First-principles data

Calculations on the reaction Rh(C2H4)2(acac)* → Rh(C2H4)2* + acac* on Rh(211) precovered with 7.9 O per nm² (1.78 nm² cell, acac: acetylacetonate) with r2SCAN+rVV10//rev-vdW-DF2 (remark: the same calculation in rev-vdW-DF2 missed its lab check on clean surfaces' barriers; the barrier may be too high, as the path starts above the reactants' lowest state; the saddle has no imaginary mode on a rigid slab; the layer rearranges into a higher form than its reference, and a lower one may exist; DFT didn't follow the whole path; the slab's lower magnetic state isn't used; it binds differently on the clean surface) yield a transition-state energy relative to that on the clean surface, both referenced to the gas phase of 2.18 eV.